r²SCAN run on near-interface Si dangling bond with three C back-bonds at SiO2 on both polar faces of 4H-SiC, in model 3, 0.6 Å into the 4H-SiC from interface 1, the Si face, (0001), of 4H-SiC against SiO2, total charge +1, reaction: Si-H + H on an anion → bare Si + H2 (remark: one path at one site in one model; the reactants have a lower arrangement; the same calculation in HSE06 missed its lab check) finished: forward barrier = 0.72 eV, reaction energy (final less initial state) = 0.25 eV
HISS run on near-interfacial V_O in an amorphous HfO2/InGaZn4O7 bilayer, both layers amorphous, 6.6 Å into the amorphous InGaZn4O7 from interface 2, total charge +2, reaction: H in the O vacancy + H on a nearby anion → the vacancy + H2 (remark: one path at one site in one model; not checked against measurements) finished: forward barrier = 1.81 eV, reverse barrier = 0.85 eV, reaction energy (final less initial state) = 0.96 eV
RPBE run on germanium dangling bond with two Si back-bonds and one Ge back-bond near the SiO2/Si0.25Ge0.75(001) interface, Si0.25Ge0.75 relaxed, 1.4 Å into the Si0.25Ge0.75 from interface 1, total charge 0, reaction: Ge• + H2 → Ge-H + H (remark: one path at one site in one model; the released atom ends up bonded, not free; the same calculation in HSE06 missed its lab check) finished: forward barrier = 1.49 eV
r²SCAN run on O vacancy near the Si(001)/SiO2 boundary (model no. 2), 1.4 Å into the amorphous SiO2 from interface 1, total charge 0, reaction: Si-Si + H2O → Si-OH + H-Si (remark: one path at one site in one model; the reactants have a lower arrangement; not checked against measurements) finished: forward barrier = 1.32 eV, reaction energy (final less initial state) = -0.97 eV
HISS run on N vacancy in the near-interface region of Si3N4 on polar-face GaN, 3.4 Å into the amorphous Si3N4 from interface 1, the Ga face, (0001), of GaN against Si3N4, total charge +2, reaction: H in the N vacancy → the vacancy + H on a nearby anion (remark: one path at one site in one model; the reactants have a lower arrangement; not checked against measurements) finished: forward barrier = 1.80 eV, reaction energy (final less initial state) = -0.31 eV
r2SCAN+rVV10 run on near-interfacial V_O in an amorphous SiO2/InGaZnO4 bilayer, both layers amorphous, 2.2 Å into the amorphous InGaZnO4 from interface 1, total charge 0, reaction: the O vacancy + H2 → 2 H on its cations (remark: one path at one site in one model; may include a change elsewhere in the stack; not checked against measurements) finished: forward barrier = 0.68 eV, reverse barrier = 0.72 eV, reaction energy (final less initial state) = -0.04 eV
RPBE run on Ga dangling bond back-bonded to three N atoms near the interface of SiO2 on the polar faces of Al0.25Ga0.75N, 0.6 Å into the Al0.25Ga0.75N from interface 1, the metal face, (0001), of Al0.25Ga0.75N against SiO2, total charge 0, reaction: among the atoms of Ga• + HF, a step that breaks O-H and forms O-H (remark: one path at one site in one model; a more direct path may be much lower; more than one step, with one saddle converged; the reactants have a lower arrangement; not checked against measurements) finished: forward barrier = 0.96 eV
r²SCAN run on an O vacancy near the interface of amorphous Al2O3 on amorphous InGa3Zn2O8, 1.9 Å into the amorphous Al2O3 from interface 2, total charge +2, reaction: H in the O vacancy + H on a nearby anion → the vacancy + H2 (remark: one path at one site in one model; not checked against measurements) finished: forward barrier = 1.04 eV, reverse barrier = 0.58 eV, reaction energy (final less initial state) = 0.45 eV
HISS run on regular Si-O bond near the a-HfO2/a-SiO2 interface, 1.3 Å into the amorphous SiO2 from interface 1, total charge 0, reaction: Si-O + HF → Si-F + H-O (remark: one path at one site in one model; an end point may not be fully relaxed; more than one step, with one saddle converged; the path dips below its start; not checked against measurements) finished: forward barrier = 1.34 eV
r2SCAN+rVV10 run on Si DB with N_2O backbonding near the Si4O5N2/Si(001) interface, 4.1 Å into the amorphous Si4O5N2 from interface 1, total charge 0, reaction: Si-H + HF → Si-F + H2 (remark: one path at one site in one model; an end point may not be fully relaxed; more than one step, with one saddle converged; not checked against measurements) finished: forward barrier = 1.06 eV
r2SCAN+rVV10 run on a regular Zn-O bond near the interface of amorphous HfO2 on amorphous InGa3Zn2O8, 0.2 Å into the amorphous InGa3Zn2O8 from interface 2, total charge 0, reaction: Zn-O + H2 → Zn-H + H-O (remark: one path at one site in one model; not checked against measurements) finished: forward barrier = 0.11 eV, reverse barrier = 0.73 eV, reaction energy (final less initial state) = -0.62 eV
HISS run on near-interfacial oxygen vacancy in the HfO2/Si(001) system, 0.3 Å into the amorphous HfO2 from interface 1, the upper (001) face of Si against HfO2, total charge 0, reaction: among the atoms of the O vacancy + H2, a step that breaks Si-H, Si-H and O-Hf and forms Si-H and Si-H (remark: one path at one site in one model; a more direct path may be much lower; not checked against measurements) finished: forward barrier = 1.35 eV, reverse barrier = 1.05 eV
r²SCAN run on threefold-coordinated C atom with one dangling bond and three Si neighbours, near the interface between Al2O3 and 4H-SiC(0001), 0.9 Å into the 4H-SiC from interface 2, the C face, (000-1), of 4H-SiC against Al2O3, total charge 0, reaction: C• + H2 → C-H + H (remark: one path at one site in one model; the released atom ends up bonded, not free; the start is hardly a minimum; the same calculation in HSE06 missed its lab check) finished: forward barrier = 0.02 eV
HISS run on near-interfacial V_O in an amorphous HfO2/In2O3 bilayer, both layers amorphous, 5.4 Å into the amorphous HfO2 from interface 1, total charge +1, reaction: H in the O vacancy → the vacancy + H on a nearby anion (remark: one path at one site in one model; an end point may not be fully relaxed; not checked against measurements) finished: forward barrier = 2.53 eV
r²SCAN run on a regular Ga-O bond near the interface of amorphous HfO2 on amorphous InGaZnO4, 1.4 Å into the amorphous InGaZnO4 from interface 1, total charge 0, reaction: among the atoms of Ga-O + HF, a step that breaks Ga-O, In-O, In-O, In-O, In-F, In-O, In-O, Zn-O, Zn-O, O-Hf, O-Hf and Hf-O and forms Ga-F, Ga-O, Ga-O, Ga-O, In-O, In-O, In-O, In-O, Zn-O, O-Hf, Hf-O, Hf-O and Hf-H (remark: one path at one site in one model; a more direct path may be much lower; may include a change elsewhere in the stack; not checked against measurements) finished: forward barrier = 1.34 eV, reverse barrier = 0.18 eV
LC-ωPBE run on threefold-coordinated N with a dangling bond (bonded to three Ga) near the SiO2/GaN(1-100) interface, 0.7 Å into the GaN from interface 2, total charge 0, reaction: N• + H2 → N-H + H (remark: one path at one site in one model; not checked against measurements) finished: forward barrier = 0.30 eV, reverse barrier = 0.83 eV, reaction energy (final less initial state) = -0.53 eV